interstitial H in amorphous In-W-Zn oxide (In:W:Zn = 3:1:2) by DD-PBE0 (remark: a learned potential made the glass; not checked against measurements; leaves out levels buried in the valence band) -> standard deviation of the occupied single-particle (Kohn-Sham) defect level across sites, hydroxyl beside two trapped electrons, q = -1 0.36 eV
interstitial H in amorphous In-Sn-Zn oxide (In:Sn:Zn = 1:1:1) by HISS (remark: a learned potential made the glass; not checked against measurements; leaves out levels buried in the valence band; some of its traps are shallow in r2SCAN, and may ionise in a larger cell) -> standard deviation of the occupied single-particle (Kohn-Sham) defect level across sites, hydroxyl beside two trapped electrons, q = -1 0.59 eV